Q: What does optB88-vdW give for SrRuTeO6 (P312) (P = 20 GPa)?
A: The magnetic moment is 0.2 μB per atom.

Q: What does rVV10 give for 1T-VSe2 (P-3m1) (+1.6% biaxial strain in the (0001) plane)?
A: The magnetic moment is 0.3 μB per atom.

Task: estimate the HSE06 result for ScZrCoZn (P4mm) (shear strain of +3% between the [001] and [100] directions).
Answer: magnetic moment 0.2 μB per atom

Task: estimate the OFR2 result for cubic Ni4N ((001) in-plane biaxial strain of -0.8%).
Answer: magnetic moment 0.3 μB per atom